Simulation summary

Formula & System & Method & Closest Rh···Rh contact within the cluster [angstrom] & Distance to the nearest surface N atom [angstrom] & Total Bader charge of the cluster [e] & net Hirshfeld spin moment of the cluster [μB] & Cluster adhesion energy referenced to the unrelaxed gas-phase cluster in its supported shape (positive means bound) [eV] \\
\hline
a 6-atom Rh cluster on bare β-Mo2N(001) & lowest heaped or upright form & DFT (PBEsol) & 2.45 & 1.95 & -2.13 & 0.0 & 20.58 \\